SrZn2GaAl (Imm2) was studied in r²SCAN, where its states at the Fermi level equals 0.31 per eV per atom.
MnFe₁₄Si (Cmmm, no. 65) was studied in r²SCAN, where its states at the Fermi level equals 0.62 per eV per atom.
Within r²SCAN, YIrGa₄Al (P4/mmm, no. 123) is found to have a states at the Fermi level of 0.26 per eV per atom.
TiNb₂Sn (P4₂/mmc, no. 131) was studied in r²SCAN, where its states at the Fermi level equals 1.15 per eV per atom.
Within r²SCAN, Y₃FeSi₃ (C2/m, no. 12) is found to have a states at the Fermi level of 0.49 per eV per atom.
Within r²SCAN, TiMn₂Rh₃ (Cmmm, no. 65) is found to have a states at the Fermi level of 0.23 per eV per atom.
Within r²SCAN, AlB2-type YbB₂ is found to have a states at the Fermi level of 1.57 per eV per atom.
Sc6OsZn5 (Cmmm) was studied in r²SCAN, where its states at the Fermi level equals 0.65 per eV per atom.
K₃TlMn₂Br₉ (P-3m1, no. 164) was studied in r²SCAN+U+rVV10, where its states at the Fermi level equals 0.12 per eV per atom.
Hf₆FeZn₂ (P-62m, no. 189) was studied in r²SCAN, where its states at the Fermi level equals 1.09 per eV per atom.
Hf3NbO (Pm-3m) was studied in r²SCAN, where its states at the Fermi level equals 0.48 per eV per atom.
Y₂Pt₂Zn₁₅ (R-3m, no. 166) was studied in r²SCAN, where its states at the Fermi level equals 0.38 per eV per atom.
Within r²SCAN, La₄Rh₂Pd₅ (P2/m, no. 10) is found to have a states at the Fermi level of 0.34 per eV per atom.
Within r²SCAN, MgGaAlGe (R3m, no. 160) is found to have a states at the Fermi level of 0.19 per eV per atom.
Within r²SCAN, V₃Rh₂Ir (Cmmm, no. 65) is found to have a states at the Fermi level of 0.85 per eV per atom.
Within r²SCAN, Ag3Au (Pmmm) is found to have a states at the Fermi level of 0.26 per eV per atom.